rev-vdW-DF2 run on Al(N(CH3)2)Cl2(ads) on NiAl(100) with outermost Al layer finished: zero-point energy change on adsorption = 0.02 eV, net Bader charge on the adsorbate = -1.37 e, work function change on adsorption (one adsorbate per 1.0 nm²) = 0.22 eV, highest harmonic wavenumber of the adsorbate = 2990 cm-1
rev-vdW-DF2 run on Al(iPr-amd)(CH3)2 adsorbed on Al/Cu-terminated η2-CuAl(001) (axes b < c < a), iPr-amd: N,N'-diisopropylacetamidinate finished: zero-point energy change on adsorption = 0.01 eV, net Bader charge on the adsorbate = -1.67 e, work function change on adsorption (one adsorbate per 1.48 nm²) = -0.28 eV, highest harmonic wavenumber of the adsorbate = 3066 cm-1
rev-vdW-DF2 run on Al(CH3CH(CH2)CH3)2Cl on Al-terminated D0_23 ZrAl3(110) (remark: some starts fell apart, so it may be short-lived) finished: zero-point energy change on adsorption = -0.01 eV, net Bader charge on the adsorbate = -1.02 e, work function change on adsorption (one adsorbate per 2.45 nm²) = -0.07 eV, highest harmonic wavenumber of the adsorbate = 3002 cm-1
rev-vdW-DF2 run on AlHCl2 adsorbate on Al/Cu-terminated θ-phase CuAl2(101) finished: zero-point energy change on adsorption = 0.03 eV, net Bader charge on the adsorbate = -0.45 e, work function change on adsorption (one adsorbate per 1.41 nm²) = 0.43 eV, highest harmonic wavenumber of the adsorbate = 1300 cm-1
rev-vdW-DF2 run on CH4 adsorbed on Ir(100) finished: zero-point energy change on adsorption = 0.01 eV, net Bader charge on the adsorbate = 0.00 e, work function change on adsorption (one adsorbate per 1.19 nm²) = -0.13 eV, highest harmonic wavenumber of the adsorbate = 3057 cm-1
rev-vdW-DF2 run on SiH2I2 on the Si/Ti-terminated (0001) surface of Ti5Si3 (remark: the program warned about an electronic state; an adsorbate has partly split; some starts fell apart, so it may be short-lived) finished: zero-point energy change on adsorption = 0 eV, net Bader charge on the adsorbate = -1.19 e, work function change on adsorption (one adsorbate per 1.44 nm²) = 0.31 eV, highest harmonic wavenumber of the adsorbate = 2179 cm-1
rev-vdW-DF2 run on CH3CH(CH3)NCCH2 adsorbed on the NiSi (010) facet terminated by nickel and silicon (b axis shortest, c axis longest) finished: zero-point energy change on adsorption = 0.06 eV, net Bader charge on the adsorbate = -1.40 e, work function change on adsorption (one adsorbate per 1.16 nm²) = -0.70 eV, highest harmonic wavenumber of the adsorbate = 3109 cm-1
rev-vdW-DF2 run on CF3CHO on the (100) surface of rhodium finished: zero-point energy change on adsorption = -0.01 eV, net Bader charge on the adsorbate = -0.66 e, work function change on adsorption (one adsorbate per 1.16 nm²) = 0.27 eV, highest harmonic wavenumber of the adsorbate = 2124 cm-1